According to DFT-r2SCAN, AgZnPO4 (#14) has a computed least direct gap slope with log volume of 1.35 eV and a hydrostatic bulk modulus of 67.2 GPa.

According to r2SCAN+rVV10, Ce3Au3Bi4 (#220) has a computed least direct gap slope with log volume of 0.36 eV, a log moment slope with log volume of 0.21 and a hydrostatic bulk modulus of 74.3 GPa.

At the DFT-r2SCAN level, Ca(BH4)2 (#84) shows a computed least direct gap slope with log volume of -0.08 eV and a hydrostatic bulk modulus of 19.2 GPa.

At the DFT-r2SCAN level, CuBSeS (I212121) shows a computed least direct gap slope with log volume of 1.47 eV and a hydrostatic bulk modulus of 109 GPa.

At the DFT-r2SCAN level, Bi7Nb3O18 (#1) shows a computed least direct gap slope with log volume of 2.71 eV and a hydrostatic bulk modulus of 65.6 GPa.

At the r2SCAN+rVV10 level, W2MoSe6 (P-6m2) shows a computed least direct gap slope with log volume of -0.98 eV and a hydrostatic bulk modulus of 34.8 GPa.

At the DFT-r2SCAN level, Ba2InGaO5 (#36) shows a computed least direct gap slope with log volume of -1.64 eV and a hydrostatic bulk modulus of 80.1 GPa.

At the DFT-r2SCAN level, Na2Si2S5 (#63) shows a computed least direct gap slope with log volume of 1.50 eV and a hydrostatic bulk modulus of 20.9 GPa.